Simulation summary

Compound; Space group; System; Functional; Remark; Substitution energy [eV]
tetragonal Cs2CuBrCl6; I4/mmm; point defect Se_Br, 1/4 substitution; r2SCAN; -; -0.37
monoclinic Mg3GaAlN4; Cc; point defect In_Al, 1/4 substitution; PBEsol; -; 3.66
hexagonal TiMo3N4; P63/mmc; point defect S_N (next to 6 Mo), 1/16 substitution; MS-PBEl; doubtful: it includes the strain energy of another functional's geometry; 1.72
CaF2-type PtAl2; -; point defect Mn_Pt, 1/8 substitution; HSE06; -; 4.12
tetragonal ScRhPtSn; I-4m2; point defect Fe_Rh, 1/8 substitution; HSE06; -; 2.91
AgP3O8; C2/m; Cu substituting for Ag, 1 in 4; PET-OMat-S (machine-learned potential); -; 0.20
CuAu-ordered CuInS2; P-4m2; point defect Pd_In, 1/8 substitution; SOGGA; doubtful; 1.67
orthorhombic ordered In0.75Al0.25P0.5Sb0.5; Cmm2; point defect As_Sb, 1/8 substitution; SevenNet-0 (machine-learned potential); -; -0.43